r2SCAN+rVV10 predicts that the (110) face of LaNb(PO₄)₂(SO₄) (#9) (remark: perhaps lowered by a distortion) has a surface formation energy of 0.79 J/m^2.
r²SCAN gives the Ga₁₆Ge₇SiS₈ (101) surface (#82) (remark: may be polar) a surface formation energy of 0.82 J/m^2.
r²SCAN predicts that the (211) surface of Heusler Pd2TiSn (Fm-3m) has a surface formation energy of 1.45 J/m^2.
r²SCAN gives the Y₈Sc₇InO₂₄ (021) surface (#2) a surface formation energy of 1.32 J/m^2.
r²SCAN predicts that the (11-1) surface of Ag4HgGe2S7 (Cc) (remark: may be polar) has a surface formation energy of 0.32 J/m^2.
r2SCAN+rVV10 predicts that the A15 Ta₃Au (221) surface (#223) has a surface formation energy of 2.86 J/m^2.
r²SCAN predicts that the (001) surface of CaSc2O4 (Pnma) has a surface formation energy of 1.20 J/m^2.
r²SCAN gives the ZrRh₂Cd (331) surface (#225) a surface formation energy of 1.92 J/m^2.